Within PBEsol+U, tetragonal NiRhTeO6 (space group P42nm) is found to have a piezoelectric d coefficient for hydrostatic loading of 0.1 pC/N, a minimum principal strain per unit electric field along the polar axis of -0.4 pC/N, a maximum shear-mode piezoelectric charge coefficient of 5.3 pC/N and a highest piezoelectric coupling k² for thickness-shear vibration of 1.4 %. Within DFT (r2SCAN), AgGaSiO4 (space group R3c) is found to have a piezoelectric d coefficient for hydrostatic loading of 1.5 pC/N, a minimum principal strain per unit electric field along the polar axis of -2.17 pC/N, a maximum shear-mode piezoelectric charge coefficient of 9.3 pC/N and a highest piezoelectric coupling k² for thickness-shear vibration of 5.1 %. rhombohedral BaSb2B2O7 (space group R32) was studied in DFT (r2SCAN), where its piezoelectric d coefficient for hydrostatic loading equals 0.0 pC/N, its maximum shear-mode piezoelectric charge coefficient equals 11.8 pC/N, its highest piezoelectric coupling k² for thickness-shear vibration equals 0.7 % and its figure of merit for sensing in a substrate-clamped film equals 2.5 GV/m.